Simulation summary

Within r2SCAN+rVV10, the reaction Al(py)* + pyridine(g) → Al(py)2* (py = pyridine) at a top Al atom (originally bonded to 3 F and 3 O) on fluorinated α-Al2O3(0001) with 10.2 F/nm² (in a rebuilt form of the surface, 1.37 nm² cell) (remark: not checked against measurements; a state may be metastable; the starting site has a lower form; the surface has many rebuilt forms, and lower ones may exist) is found to have a reaction energy of the ligand's uptake of -0.84 eV.

Within ωB97M-V//r2SCAN+rVV10, the reaction Hf(acnac)* + F* + Hacnac(g) → Hf(acnac)2* + HF(g) (acnac = 4-iminopent-2-en-2-olate) at a top Hf atom (originally bonded to already come out onto the surface, 6.3 Å from its site, and has 6 F) on fluorinated m-HfO2(-111), F areal density 18.3 × 10¹⁴ cm⁻² (in a rebuilt form of the surface, 1.31 nm² cell) (remark: not checked against measurements; the surface has many rebuilt forms, and lower ones may exist; the surface is metastable, as it has a lower form) is found to have a reaction energy of the ligand's uptake of -0.87 eV.